First-principles data

Task: estimate the HSE06 (partly with r²SCAN force constants) + T-matrix and Boltzmann transport result for interstitial Cu in BN in F-43m (charge +1, no free-carrier scattering, 1e20 defects/cm³) (remark: the same calculation in r2SCAN missed its lab check on dopants that give free carriers; the defect's scattering is probably a little low; from a small supercell, whose images affect the defect strongly).
Answer: mean defect scattering rate of 3 THz phonons 33 ns⁻¹, mean defect scattering rate of 4 THz phonons 1200 ns⁻¹, mean defect scattering rate of 6 THz phonons 63 ns⁻¹, mean defect scattering rate of 8 THz phonons 56 ns⁻¹, mean defect scattering rate of 12 THz phonons 130 ns⁻¹ and mean defect scattering rate of 16 THz phonons 180 ns⁻¹

Q: What does scalar-relativistic r²SCAN give for a neutral Mg atom interacting with a neutral Ti atom in vacuum (lowest electronic state found)?
A: The energy gap between the two lowest electronic configurations found at 0.15 Å is 0.23 eV, the energy gap between the two lowest electronic configurations found at 0.2 Å is 0.58 eV, the energy gap between the two lowest electronic configurations found at 0.25 Å is 0.14 eV, the energy gap between the two lowest electronic configurations found at 0.3 Å is 0.38 eV, the energy gap between the two lowest electronic configurations found at 0.35 Å is 0.97 eV and the energy gap between the two lowest electronic configurations found at 0.8 Å is 0.57 eV.

Q: What does r2SCAN give for an O atom (bonded to 4 In; 3.04 Å from the defect) at an O vacancy holding one H (charge -1; as H on metal; the missing O was bonded to 4 In; nearest metals Ga at 1.6 Å, In at 2.2 Å, In at 2.3 Å, In at 2.6 Å and In at 3.7 Å) in amorphous In-Ga oxide (In:Ga = 3:1) (remark: not checked against measurements; a learned potential made the glass; it may ionize in a larger cell; metals trap two of the electrons, and in HSE06 such forms are almost never as stable as charge +1; without the cell's charged background, about 0.2 eV higher per unit of positive charge; with the core hole its sign may differ)?
A: The O 1s binding energy shift in the initial-state approximation, relative to the O mean in the pristine film is 0.63 eV and the defect-induced initial-state shift in the O 1s binding energy of the same atom is 0.11 eV.

Task: estimate the RPBE result for V_Pt-V_Al divacancy in PtAl2 (platinum dialuminide) in #225 (remark: the same calculation in r2SCAN missed its lab check on diffusion in compounds).
Answer: effective defect formation energy in the stoichiometric compound at 300 °C 3.10 eV